Q: What does BKS (force field) give for alpha-cristobalite SiO₂ (remark: doubtful)?
A: The energy relative to the C2/c structure is 71.31 meV/atom.

Q: What does SevenNet-l3i5+D3(BJ) (machine-learned potential) give for alpha-quartz GeO₂?
A: The energy relative to the C2/c structure is -44.67 meV/atom.